First-principles data

Formula, Space group, Case, Theory, Result
RbInSn3Ge2, Cmc21, "temperature: 300, bands: hse06", "Boltzmann transport with scattering in proportion to the density of states (r2SCAN's bands fitted to HSE06's, with spin-orbit coupling)", thermopower of the undoped material at room temperature with DOS-proportional scattering -165 μV/K
zinc-blende HgTe, -, -, "Boltzmann transport with scattering in proportion to the density of states (r2SCAN's bands fitted to HSE06's, with spin-orbit coupling)", thermopower of the undoped material at room temperature with DOS-proportional scattering -75 μV/K; thermoelectric power for 10²⁰ holes/cm³ at room temperature in the DOS scattering model 38 μV/K
BiCuTeSe, "R3m, No. 160", "temperature: 300, bands: hse06", "Boltzmann transport with scattering in proportion to the density of states (r2SCAN's bands fitted to HSE06's, with spin-orbit coupling)", thermopower of the undoped material at room temperature with DOS-proportional scattering -152 μV/K